DFT results

r2SCAN+rVV10 run on near-interface trivalent silicon (two Si back bonds, one O back bond), HfSiO₄ on Si(001), 0.6 Å into the Si from interface 2, the lower (001) face of Si against HfSiO4, total charge 0, reaction: Si• + HCl → Si-Cl + H (remark: one path at one site in one model; an end point may not be fully relaxed; not checked against measurements) finished: reaction energy for infinitely separated reactants and products = 0.62 eV